DFT results

HSEsol gives orthorhombic Cs2BeTeS in No. 46 a calculated least direct gap of 3.37 eV, a density of 4.25 g/cm³ and an energy above competing phases of 111 meV/atom.
DFT-r2SCAN gives PdPO4 in C2/c a magnetic moment of 0.00 μB/atom.
DFT-HSE06 predicts that trigonal RbGeIO6 in No. 149 has a calculated band gap of 4.67 eV.
r²SCAN+U gives orthorhombic FeMoO3 in No. 62 a largest atomic moment of 3.37 μB, a magnetisation of 0.43 T and a lead of parallel spins over the best other order of -54 meV per magnetic atom.
DFT-r2SCAN gives cubic P2Se3 in No. 199 a volume of 43.6 Å³/atom.
DD-r²SCANH with spin-orbit coupling predicts that rhombohedral Ba2AgO2Cl in No. 166 has an excess of the least direct gap over the band gap by DD-r2SCANH of 0.01 eV.
DFT-r2SCAN predicts that rhombohedral La2Ni8Zn9 in No. 166 has a formation energy of -0.23 eV/atom.
r²SCAN+U predicts that monoclinic LiCuVF7 in No. 5 (remark: the magnetic order is undecided) has a largest atomic moment of 0.79 μB and a lead of parallel spins over the best other order of -9 meV per magnetic atom.
DFT-PBE gives orthorhombic ReOsIr2 in No. 63 (non-spin-polarized) a formation energy of -0.16 eV/atom.
DFT-HSE06 predicts that rhombohedral ordered Mg0.5Cd0.5Po in No. 160 has a calculated least direct gap of 0.88 eV.
r²SCAN+rVV10 predicts that monoclinic MnSnI4 in No. 12 has a calculated least direct gap of 2.07 eV.
r²SCAN+U+rVV10 predicts that monoclinic Mn(SeO3)2 in No. 14 has a magnetic moment of 0.33 μB/atom.
DFT-r2SCAN predicts that cubic Li3Rh4Ga in No. 229 has a largest atomic moment of 0.09 μB, a magnetisation of 0.04 T, a size of the spin polarisation at Fermi level of 10 % and a lead of parallel spins over the best other order of 0.0 meV per magnetic atom.
r²SCAN+rVV10 predicts that KNbI3Br3 in R3m has a density of 3.90 g/cm³, an energy above competing phases of 60 meV/atom and a cohesive energy of 3.04 eV/atom.
DFT-r2SCAN predicts that tetragonal Y2MnCoC2 in No. 136 has a volume of 15.9 Å³/atom.
DFT-r2SCAN gives orthorhombic NbNiAs2 in No. 62 (non-spin-polarized) a formation energy of -0.55 eV/atom.